Simulation summary

| Crystal | Symmetry | Case | Method | Isotropic surface stress f (tensile positive) [N/m] |
|---|---|---|---|---|
| Ca2SnO2S2 | C2/m | (111) face, O-terminated, with S beneath | DFT (r2SCAN) | 0.8 |